Computed values

crystal  symmetry  system  theory  remark  result
Mo2SBr2  No. 63  neutral O interstitial defect, 30-atom cell, from the pure elements  LDA  doubtful: it includes the strain energy of another functional's geometry  ΔEf 0.0 eV
Mo3WS8  No. 25  neutral W-on-Mo antisite defect (site 1 of 3), 24-atom cell, from the pure elements  SevenNet-l3i5+D3(BJ) (machine-learned potential)  -  ΔEf 0.1 eV
Cd4AgAuLi2  No. 160  neutral Cd-site vacancy (next to 1 Ag, 1 Au and 6 Li), 32-atom cell, from the pure elements  TPSS  doubtful: it includes the strain energy of another functional's geometry  ΔEf 0.9 eV
GaBP2  No. 156  -  PBEsol  -  C33 310.4 GPa; C44 66.28 GPa; Poisson's ratio (Hill) 0.206; hardness (Vickers, empirical estimate) 12.33 GPa; longitudinal wave velocity of the polycrystalline aggregate 7.616 km/s; transverse sound velocity vt of the polycrystalline aggregate 4.636 km/s
GeSiO4  Cmmm  under +1% of biaxial strain in the (001) plane ({001} on the underlying tetragonal axes)  PBEsol  -  unit-cell parameter a 6.145 Å; unit-cell parameter b 6.202 Å; c 2.765 Å
CuCoHf2Ge2  No. 160  -  PET-OMat-S (machine-learned potential)  -  bulk elastic modulus 132 GPa
ZnMgF4  No. 65  (100) face, 12.9 Å film  HSE06@PBE  -  calculated bandgap energy 7.1 eV
TiSiC2  No. 186  (10-10) face, 11.2 Å film  PBE  -  mean nearest-neighbour (NN) spacing 1.907 Å; slab thickness between the outermost nuclei 10.49 Å; minimum atomic pair distance r_min 1.790 Å